Calculated properties

According to DFT-HSE06, AgHg2AlTe4 in I-42m has an ω$_{max}$(Γ) in HSE06 without LO-TO splitting of 300 cm-1, a HSE06 I$_{IR}$ of the most intense line of 505 km/mol per formula unit, a HSE06 total integrated infrared absorption intensity per unit volume of 5.57 km/mol per Å³, a HSE06-calculated ratio of the strongest infrared line's strength to the summed strength of all lines of 34 % and a position of the strongest IR peak (HSE06) of 300 cm-1.